Compound & Space group & System & Theory & Remark & Result \\
\hline
hydroxyl-covered (0001) face of alpha-Al2O3 bearing 15.3 bridged OH groups per square nanometre & - & Si atom (bonded to 2 H and 2 Cl, and to O of the surface) of intact adsorbed SiH2Cl2, adsorbed at an areal density of 0.73/nm² & r²SCAN on r²SCAN+rVV10 geometries & a bond of the surface opens & ground-state QTAIM charge of Si 2.80 e; net Bader charge of the core-ionized silicon atom, core-hole charge included 2.13 e; screening electrons gained by the adsorbate with the core hole (Bader count, which overstates charge transfer) 0.26 \\
beta-Ga2O3 & C2/m & Gd on Ga's site, on the 4i site with 6 O neighbours at a mean 2.00 Å & DD-RSH-CAM & this charge state isn't settled & shortest Gd–O bond length, q = +2 2.09 angstrom; Gd off-site displacement, q = +2 0.38 angstrom; shortest Gd–O bond length, q = +1 2.17 angstrom; Gd off-site displacement, q = +1 0.24 angstrom; shortest Gd–O bond length, q = 0 2.18 angstrom; Gd off-site displacement, q = 0 0.19 angstrom \\